DFT results

Formula, System, Functional, Remark, XPS chemical shift of Zr 3d5/2 from the substrate component [eV]
hydroxylated monoclinic ZrO₂(1̄11) surface (4.5 bridging OH/nm²), "Zr atom (in C2H7NOZr; bonded to O and N, and to 3 O of the surface) of the adsorbed product of the step (O)2Zr(NMe2)2* + H2O → (O)2Zr(NMe2)(OH)* + HNMe2 (earlier: Zr(NMe2)4 binds at O-H and loses NMe2 as HNMe2, then the grafted group loses NMe2 as HNMe2 to another O-H), surface coverage 0.75 nm⁻²", HSE06 ΔSCF on r2SCAN+rVV10 geometries, "its lab check passed, but had no case like this; the product may have lower forms; less sure for a transition metal in a compound", -0.38